At the hybrid DFT (HSE06) level, PtNiAl2 (P4/mmm) (remark: doubtful: it includes the strain energy of another functional's geometry) shows an energy relative to the Fm-3m phase of 26.76 meV/atom.

According to hybrid DFT (HSE06), AlCu3 (P63/mmc) (remark: doubtful: it includes the strain energy of another functional's geometry) has an energy relative to the Fm-3m phase of -5.03 meV/atom.

According to hybrid DFT (HSE06), AuSr2As (R3m) (remark: doubtful: it includes the strain energy of another functional's geometry) has an energy relative to the Fm-3m phase of 66.76 meV/atom.

At the DFT (LDA) level, AlPd2Hf (P4/mmm) (remark: doubtful: it includes the strain energy of another functional's geometry) shows an energy relative to the Fm-3m phase of 46.57 meV/atom.

At the hybrid DFT (HSE06) level, AgAuMg2 (Fm-3m) (starting from the I4/mmm structure) (remark: doubtful: it includes the strain energy of another functional's geometry) shows an energy relative to the Fm-3m phase of 2.51 meV/atom.

At the AM05 level, anticotunnite magnesium germanide (remark: doubtful: it includes the strain energy of another functional's geometry) shows an energy relative to the Fm-3m phase of 22.91 meV/atom.

At the PET-OMat-S+D3(BJ) (machine-learned potential) level, LuSr2PO6 (Fm-3m) (starting from the R-3 structure) shows an energy relative to the Fm-3m phase of 0.75 meV/atom.

At the r2SCAN+D3(BJ)-ATM level, HfSrF6 (R-3m) shows an energy relative to the Fm-3m phase of 15.71 meV/atom.

According to hybrid DFT (HSE06), W3V (Immm) (remark: doubtful: it includes the strain energy of another functional's geometry) has an energy relative to the Fm-3m phase of 6.24 meV/atom.

According to WC, W3Nb (Immm) (remark: doubtful: it includes the strain energy of another functional's geometry) has an energy relative to the Fm-3m phase of 9.63 meV/atom.

According to hybrid DFT (HSE06), dirubidium oxide (Rb2O) (P63/mmc) (remark: doubtful: it includes the strain energy of another functional's geometry) has an energy relative to the Fm-3m phase of 22.98 meV/atom.